Calculated properties

transition-state theory on rev-vdW-DF2//r2SCAN+rVV10 (no better than guessing on published processes) gives the initial uptake of bis(ethylbenzene)molybdenum with no inhibitor on bare Mo(110) versus 4H-SiC(0001), with one OH on each top Si atom (P_prec = 10 Pa) (remark: this method missed its lab check on sticking probabilities; first steps on ideal surfaces, not a film's selectivity; this approach missed its lab check on selectivity; uptake on Mo(110) may be too high; uptake on hydroxylated SiC is rough) a base-10 logarithm of the Mo(110)-to-hydroxylated-SiC uptake rate ratio at 150 °C of 24.8, a base-10 logarithm of the Mo(110)-to-hydroxylated-SiC uptake rate ratio at 250 °C of 21.0 and a base-10 logarithm of the Mo(110)-to-hydroxylated-SiC uptake rate ratio at 350 °C of 18.4.